compound, space group, case, theory, result, experimental value
wolframite-type WMgO4, "P2/c, No. 13", "+1.5% strain along [100], no Poisson relaxation", GGA-PBEsol, computed VBM–CBM gap 3.29 eV, "unstrained WMgO4 (wolframite, P2/c): band gap 4.06 eV (direct, optical absorption)"
Co5Ta, "P-62m, No. 189", -, r²SCAN, formation energy from the elements 0.04 eV per atom, -
InNaAsH, "P6_3mc, No. 186", -, GGA-PBEsol, computed direct band gap 0.921 eV, -
Ba2AgSbO6, I4/m, +1.2% uniaxial strain along [001], SevenNet-0+D3(BJ) (machine-learned potential), strain-induced change in total energy 0.516 meV per atom; uniaxial stress σ (positive in tension) 0.904 GPa, -
SrHgAs, P-6m2, on the lattice of SrAuAs, r²SCAN, mean density of states in a window of roughly ±0.2 eV centred on EF 0.557 states/eV per atom; mean carrier speed at the Fermi energy 5.244 10⁵ m/s; c11 89.86 GPa; c12 112.6 GPa; c13 38.18 GPa; c33 81.69 GPa, -
In2AlGa3Cd2, "C2/m, No. 12", -, GGA-PBEsol, average volume per atom 20.5 Å³/atom, -
HgAlBSnO6, "R3, No. 146", -, GGA-PBEsol, electron effective mass 0.31 m_0, -
cubic Heusler GaMn3, -, -, LDA, average volume per atom 11.0 Å³/atom, -